DFT results

formula & space group & case & functional & result & observed \\
\hline
In$_{3}$Ga$_{3}$SbAs$_{5}$ & Pmm2, no. 25 & - & r²SCAN & density 5.472 g/cm³; mean distance to the nearest neighbour 2.539 Å; lattice constant a 4.214 Å; lattice constant b 12.61 Å; lattice constant c 5.994 Å; mean distance from the Sb site to its 4 nearest neighbours 2.695 Å & - \\
SiTe2 & I-42d & - & r²SCAN & density 4.534 g/cm³; mean distance to the nearest neighbour 2.529 Å; lattice constant a 6.474 Å; lattice constant c 9.903 Å; mean distance from Te to its 2 nearest neighbours 2.529 Å & SiTe2 (phase not stated): density 4.39 g/cm³ \\
Zr3Co6AlIn2 & Immm & - & r²SCAN & density 8.278 g/cm³; mean distance to the nearest neighbour 2.623 Å; lattice constant a 4.368 Å; lattice constant b 6.191 Å; lattice constant c 13.11 Å; mean distance from Al to its 8 nearest neighbours 2.604 Å & - \\
Na4CaSb2 & R-3m & - & r²SCAN & density 3.129 g/cm³; mean distance to the nearest neighbour 3.122 Å; lattice constant a 5.203 Å; lattice constant c 25.51 Å; mean distance from the Na site to its first shell of neighbours 3.349 Å & - \\
Mg$_{2}$CdZnS$_{4}$ & Cm, no. 8 & - & r²SCAN & density 3.266 g/cm³; mean distance to the nearest neighbour 2.403 Å; lattice constant a 14.72 Å; lattice constant b 3.996 Å; lattice constant c 6.923 Å; β of the conventional cell 117.7 ° & - \\
Pd$_{2}$Au & Immm, no. 71 & - & r²SCAN & density 14.39 g/cm³; mean distance to the nearest neighbour 2.806 Å; lattice constant a 2.814 Å; lattice constant b 3.977 Å; lattice constant c 8.450 Å; shortest distance from Au to another atom 2.808 Å & - \\
LaCuGa & Imm2 & - & r²SCAN & density 7.027 g/cm³; mean distance to the nearest neighbour 2.768 Å; lattice constant a 4.515 Å; lattice constant b 7.444 Å; lattice constant c 7.655 Å; mean distance from the Cu site to its 3 nearest neighbours 2.612 Å & - \\
rocksalt baria & Fm$\bar{3}$m, no. 225 & biaxial ε$_{∥}$ = -1.2%, (001) plane & r²SCAN & density 6.067 g/cm³; mean distance to the nearest neighbour 2.739 Å; shortest distance from O to its first shell of neighbours 2.739 Å; longest distance from O to its first shell of neighbours 2.797 Å; strain normal to the (001) plane 0.903 % & unstrained BaO (rock salt, Fm-3m): density 5.992 g/cm³ (298 K, X-ray density) \\
Mg$_{4}$N$_{2}$BrI & R$\bar{3}$m, no. 166 & - & r²SCAN & density 4.206 g/cm³; mean distance to the nearest neighbour 2.406 Å; lattice constant a 3.441 Å; lattice constant c 38.34 Å; mean distance from the Mg site to its 3 nearest neighbours 2.217 Å & - \\
Cr4Se5S3 & Cm & - & rVV10 & density 5.176 g/cm³; mean distance to the nearest neighbour 2.371 Å; lattice constant a 25.96 Å; lattice constant b 3.189 Å; lattice constant c 5.513 Å; β of the conventional cell 100.7 ° & - \\
Fe$_{4}$Zn$_{3}$GaAl$_{4}$ & Imm2, no. 44 & - & PBEsol & density 6.646 g/cm³; mean distance to the nearest neighbour 2.417 Å; lattice constant a 4.139 Å; lattice constant b 8.274 Å; lattice constant c 8.714 Å; mean distance from Ga to its 14 nearest neighbours 2.712 Å & - \\
NbTi$_{2}$Mo$_{5}$ & I4/mmm, no. 139 & - & r²SCAN & density 8.750 g/cm³; mean distance to the nearest neighbour 2.741 Å; lattice constant a 6.332 Å; lattice constant c 6.328 Å; mean distance from the Ti site to its 8 nearest neighbours 2.741 Å & - \\
MoPbO$_{4}$ & P2$_{1}$3, no. 198 & - & HSE06 & density 5.779 g/cm³; mean distance to the nearest neighbour 1.849 Å; lattice constant a 7.501 Å; mean distance from Pb to its 3 nearest neighbours 2.328 Å & MoPbO4 (tetragonal 4/m, I41/a): density 6.95 g/cm³ (single crystal) \\
V$_{3}$Al$_{4}$ & Immm, no. 71 & - & r²SCAN & density 4.319 g/cm³; mean distance to the nearest neighbour 2.540 Å; lattice constant a 2.655 Å; lattice constant b 4.259 Å; lattice constant c 17.73 Å; mean distance from the Al site to its first shell of neighbours 2.514 Å & - \\
Cs$_{2}$Na$_{2}$HgP$_{2}$ & R$\bar{3}$m, no. 166 & - & HSE06 & density 3.731 g/cm³; mean distance to the nearest neighbour 2.903 Å; lattice constant a 5.311 Å; lattice constant c 31.39 Å; mean distance from the P site to its first shell of neighbours 2.382 Å & - \\
TiNbSiC & P$\bar{3}$m1, no. 164 & - & r²SCAN & density 5.602 g/cm³; mean distance to the nearest neighbour 2.289 Å; lattice constant a 3.114 Å; lattice constant c 12.77 Å; mean distance from the Si site to its 12 nearest neighbours 2.898 Å & - \\
mercury(II) selenide (HgSe) & R3m, no. 160 & - & r²SCAN & density 7.847 g/cm³; mean distance to the nearest neighbour 2.677 Å; lattice constant a 4.372 Å; lattice constant c 32.16 Å; mean distance from the Hg site to its 4 nearest neighbours 2.678 Å & HgSe (tiemannite, F-43m): density 8.266 g/cm³ \\
ZrAuCuSn & Pmmm, no. 47 & - & r²SCAN & density 10.64 g/cm³; mean distance to the nearest neighbour 2.944 Å; lattice constant a 4.131 Å; lattice constant b 4.195 Å; lattice constant c 4.238 Å; mean distance from the Cu site to its 12 nearest neighbours 2.961 Å & - \\
magnesium tin nitride (MgSnN$_{2}$) & Cm, no. 8 & - & r²SCAN & density 5.076 g/cm³; mean distance to the nearest neighbour 2.052 Å; lattice constant a 11.28 Å; lattice constant b 3.401 Å; lattice constant c 5.925 Å; β of the conventional cell 100.1 ° & - \\
SrPtSn$_{2}$Si & I4mm, no. 107 & - & PBEsol & density 7.934 g/cm³; mean distance to the nearest neighbour 2.681 Å; lattice constant a 4.640 Å; lattice constant c 10.66 Å; mean distance from the Sr site to its 17 nearest neighbours 3.535 Å & - \\
Mg$_{2}$Hg$_{2}$SeTe$_{3}$ & P$\bar{4}$m2, no. 115 & - & HSE06 & density 5.729 g/cm³; mean distance to the nearest neighbour 2.759 Å; lattice constant a 4.549 Å; lattice constant c 12.77 Å; mean distance from the Hg site to its 4 nearest neighbours 2.767 Å & - \\
ScCo$_{2}$Sn & Fm$\bar{3}$m, no. 225 & biaxial ε$_{∥}$ = +3%, (001) plane & r²SCAN & density 7.628 g/cm³; mean distance to the nearest neighbour 2.712 Å; shortest distance from Sc to its first shell of neighbours 2.712 Å; longest distance from Sc to its first shell of neighbours 2.712 Å; strain normal to the (001) plane -2.031 % & - \\
BaSr5S2Se4 & C2/m & - & r²SCAN & density 4.308 g/cm³; mean distance to the nearest neighbour 3.094 Å; lattice constant a 7.668 Å; lattice constant b 13.29 Å; lattice constant c 7.665 Å; β of the conventional cell 109.4 ° & - \\
Mg$_{3}$Zn$_{4}$Te$_{7}$ & R3m, no. 160 & - & r²SCAN & density 4.737 g/cm³; mean distance to the nearest neighbour 2.685 Å; lattice constant a 4.418 Å; lattice constant c 76.36 Å; mean distance from the Te site to its 4 nearest neighbours 2.714 Å & - \\
NbMn$_{4}$Al & F$\bar{4}$3m, no. 216 & - & r²SCAN & density 6.036 g/cm³; mean distance to the nearest neighbour 2.676 Å; lattice constant a 7.203 Å; mean distance from the Al site to its 16 nearest neighbours 3.022 Å & - \\
Sn2Zn3Te5 & I-4m2 & - & r²SCAN & density 5.153 g/cm³; mean distance to the nearest neighbour 2.754 Å; lattice constant a 4.439 Å; lattice constant c 35.04 Å; mean distance from the Sn site to its 4 nearest neighbours 3.095 Å & - \\
Zr$_{4}$Pt$_{2}$CN & P$\bar{3}$m1, no. 164 & - & r²SCAN & density 10.06 g/cm³; mean distance to the nearest neighbour 2.440 Å; lattice constant a 3.336 Å; lattice constant c 13.38 Å; mean distance from the Pt site to its 12 nearest neighbours 3.070 Å & - \\
Rb$_{4}$GaBr$_{5}$ & I4, no. 79 & - & HSE06 & density 3.309 g/cm³; mean distance to the nearest neighbour 3.253 Å; lattice constant a 10.83 Å; lattice constant c 6.939 Å; mean distance from the Rb site to its 6 nearest neighbours 3.469 Å & - \\
InB$_{4}$N$_{3}$As$_{2}$ & R3m, no. 160 & - & r²SCAN & density 5.288 g/cm³; mean distance to the nearest neighbour 1.703 Å; lattice constant a 3.136 Å; lattice constant c 38.70 Å; mean distance from the B site to its first shell of neighbours 1.762 Å & - \\
Ru2RhAl3 & Cmmm & - & r²SCAN & density 8.079 g/cm³; mean distance to the nearest neighbour 2.570 Å; lattice constant a 4.214 Å; lattice constant b 12.64 Å; lattice constant c 2.978 Å; mean distance from the Rh site to its 14 nearest neighbours 2.753 Å & - \\
Rb$_{2}$BiSbO$_{4}$ & C2, no. 5 & - & r²SCAN & density 5.550 g/cm³; mean distance to the nearest neighbour 2.226 Å; lattice constant a 8.073 Å; lattice constant b 8.710 Å; lattice constant c 5.793 Å; β of the conventional cell 123.8 ° & - \\
LaY$_{2}$Fe$_{3}$Si$_{6}$ & C2/m, no. 12 & - & r²SCAN & density 5.351 g/cm³; mean distance to the nearest neighbour 2.477 Å; lattice constant a 6.755 Å; lattice constant b 11.68 Å; lattice constant c 5.605 Å; β of the conventional cell 113.6 ° & - \\